Computed values

Li$_3$N (space group #191); DFT (LDA); magnetic moment per atom 0.00 μB per atom
Ge$_2$S$_3$ (space group #63); r2SCAN+rVV10; magnetic moment per atom 0.00 μB per atom